hexagonal MoN<sub>2</sub> (P6<sub>3</sub>/mmc, no. 194) (+0.8% uniaxial strain along [1-100]) was studied in optB86b-vdW, where its average volume per atom equals 9.5 Å3/atom.